Calculations on the (010) facet of In3Al2N3P2 [Cm] (5.4 Å thin film) with PET-MAD-S 1.6 (machine-learned potential) yield an E_surf of 1.05 J m⁻².

With r2SCAN+D3(BJ)-ATM+SOC, we obtain for the (0001) facet of Ni3Ti-type TiPt3 (15.7 Å thin film) an E_surf of 2.23 J m⁻².

Calculations on the (11-20) facet of lanthanum fluoride selenide (LaSeF) [P6_3/mmc] (6.3 Å thin film) with r²SCAN yield an E_surf of 0.91 J m⁻².

With HSE06, we obtain for the (010) facet of AgCuNiSn [P2_1/m] (6.5 Å thin film) (remark: doubtful: it includes the strain energy of another functional's geometry) an E_surf of 1.02 J m⁻².

Calculations on the (101) facet of MoNi4 [I4/m] (6.0 Å thin film) with PBEsol yield an E_surf of 3.17 J m⁻².

Calculations on the (100) facet of La2GeS5 [Pbam] (3.9 Å thin film) with HSE12 (remark: doubtful: it includes the strain energy of another functional's geometry) yield an E_surf of 0.54 J m⁻².

With optPBE-vdW, we obtain for the (101) facet of Zr2MoGe2 [P4/mbm] (9.9 Å thin film) (remark: doubtful: it includes the strain energy of another functional's geometry) an E_surf of 2.13 J m⁻².

With BLYP, we obtain for the (110) facet of Zr2Ti2CrN5 [I4/mmm] (4.4 Å thin film) (remark: doubtful: it includes the strain energy of another functional's geometry) an E_surf of 0.94 J m⁻².